{"compound": "BaPtSe", "space_group": "P213", "method": "HSE06 with spin-orbit coupling", "Eg^dir − Eg (HSE06+SOC) [eV]": 0.47, "valley splitting at the valence band maximum (HSE06) [meV]": 142}
{"compound": "In₃SeCl₇", "space_group": "#156", "method": "HSE06 with spin-orbit coupling", "Eg^dir − Eg (HSE06+SOC) [eV]": 0.02, "valley splitting at the valence band maximum (HSE06) [meV]": 39}
{"compound": "Bi₂TeSe₂", "space_group": "#160", "method": "HSE06 with spin-orbit coupling", "Eg^dir − Eg (HSE06+SOC) [eV]": 0.04, "valley splitting at the valence band maximum (HSE06) [meV]": 0.000}
{"compound": "Bi2InAlSe5", "space_group": "R3m", "method": "HSE06 with spin-orbit coupling", "Eg^dir − Eg (HSE06+SOC) [eV]": 0.06, "valley splitting at the valence band maximum (HSE06) [meV]": 0.000}